Calculations on Mn₅FeAl₂ (space group P4̄m2) with r2SCAN+rVV10 yield an electronic DOS g(E_F) of 0.53 per eV per atom.

Calculations on Zr6Co23 (space group Fm-3m) with DFT (r2SCAN) yield a formation energy from the elements of -0.20 eV/atom.

With DFT-PBE, we obtain for MgVO₂ (space group R3̄m) a D_calc of 4.43 g cm⁻³ and an E_coh per atom of 5.32 eV/atom.

With hybrid DFT (HSE06), we obtain for Tb₂TeO₆ (space group P3̄1m) (remark: 4f levels left out) a calculated minimum direct band gap of 4.61 eV.

Calculations on BNI (space group Aem2) with r2SCAN+rVV10 yield a D_calc of 4.19 g cm⁻³, an E_compound − E_competing phases of 15 meV per atom and an E_coh per atom of 5.08 eV/atom.

Calculations on rocksalt MgS (space group Fm3̄m) with GW (G0W0@r2SCAN) yield a calculated band gap E_g of 4.86 eV.

With r2SCAN+rVV10, we obtain for CaIr₂As₂ (space group P4/nmm) a D_calc of 10.70 g cm⁻³, an E_coh per atom of 5.36 eV/atom and an electronic DOS g(E_F) of 0.343 per eV per atom.

Calculations on LuOCl (space group C2/m) with hybrid DFT (HSE06) yield a calculated minimum direct band gap of 6.13 eV.

With DFT (r2SCAN), we obtain for Ag₂CoCrO₄ (space group P3̄m1) a net magnetization of 0.00 Bohr magnetons per atom.

Calculations on HfFeAs (space group Pnma) with DFT (r2SCAN) yield a maximum on-site magnetic moment of 2.46 Bohr magnetons, a magnetic polarization J of 0.00 T, a magnitude of the spin polarisation of the Fermi-level density of states of 0.0 % and a magnetic energy difference ΔE = E_other − E_FM (lowest-energy other order) of -32 meV per magnetic atom.

With DFT (r2SCAN), we obtain for Ba₃NiPuO₆ (space group R3̄c) a cell volume per atom of 16.2 Å³/atom.

Calculations on Ca₈Mg₈Ti₃Si₅O₃₂ (space group Pm) with r2SCANh yield a D_calc of 3.13 g cm⁻³ and an E_compound − E_competing phases of 34 meV per atom.

With DFT (r2SCAN), we obtain for Ta₅O₈Cl₇ (space group Cmmm) a net magnetization of 0.00 Bohr magnetons per atom.

Calculations on NaNb2Se4 (space group Pnnm) with r2SCAN+rVV10 yield a cell volume per atom of 22.6 Å³/atom.

Calculations on AcZn₂Ge₂ (space group I4/mmm) with r2SCAN+rVV10 yield a modulus of rigidity of 27 GPa and a modulus of elasticity of 71 GPa.

Calculations on CsCuHfTe₂Se (space group Cmcm) with DFT (r2SCAN) yield a formation energy from the elements of -1.04 eV/atom.

Calculations on NaCuMn2O6 (space group P63/mcm) with DFT (r2SCAN) yield a formation energy from the elements of -1.69 eV/atom.

Calculations on CsTl₂Cl₆ (space group Fd3̄m) with HSEsol yield a cell volume per atom of 36.8 Å³/atom.

Calculations on ThPd₂Al₃ (space group P6/mmm) with DFT (r2SCAN) yield a cell volume per atom of 18.1 Å³/atom.

Calculations on FeCrI₂F₂ (space group I4₁22) with r2SCAN+U yield a cell volume per atom of 22.3 Å³/atom.

With DFT (r2SCAN), we obtain for Ta₅Co₂B₁₂ (space group Immm) a net magnetization of 0.00 Bohr magnetons per atom.

Calculations on VF3 (space group R-3c) with DFT-PBE yield a maximum on-site magnetic moment of 1.53 Bohr magnetons, a magnetic polarization J of 0.43 T, a magnitude of the spin polarisation of the Fermi-level density of states of 100 % and a magnetic energy difference ΔE = E_other − E_FM (lowest-energy other order) of 32 meV per magnetic atom.

With DFT (r2SCAN), we obtain for CaMnO₃ (space group R3̄c) a maximum on-site magnetic moment of 2.40 Bohr magnetons, a magnetic polarization J of 0.00 T and a magnetic energy difference ΔE = E_other − E_FM (lowest-energy other order) of -54 meV per magnetic atom. When CaMnO3 (perovskite, Pnma) is measured, the ordered moment is 2.6 μB (for Mn, neutron diffraction).

Calculations on Ra2ScNbO6 (space group P4mm) with DFT (r2SCAN) yield a formation energy from the elements of -3.31 eV/atom.

With r2SCAN+D4, we obtain for As5S6Cl7 (space group P1) a D_calc of 2.67 g cm⁻³ and an E_compound − E_competing phases of 200 meV per atom.

Calculations on NaMgGaP₂ (space group P3m1) with HSEsol yield a formation energy from the elements of -0.56 eV/atom.

With DFT (r2SCAN), we obtain for MgPd₂Al (space group Fm3̄m) a net magnetization of 0.00 Bohr magnetons per atom.

With r2SCAN+rVV10, we obtain for Cs₃Tl₂Cl₅ (space group Cmmm) a cell volume per atom of 31.4 Å³/atom.

Calculations on Hg₂NiWO₆ (space group R3) with r2SCAN+U yield a formation energy from the elements of -1.13 eV/atom.

Calculations on CsK₂Cu₃P₂ (space group R3̄m) with DFT (r2SCAN) yield a net magnetization of 0.00 Bohr magnetons per atom.

Calculations on KI₃ (space group Pnma) with r2SCAN+rVV10 yield a K_0 of 13 GPa.

With hybrid DFT (HSE06), we obtain for AgMn₂FeS₄ (space group I4̄2m) a formation energy from the elements of -0.86 eV/atom.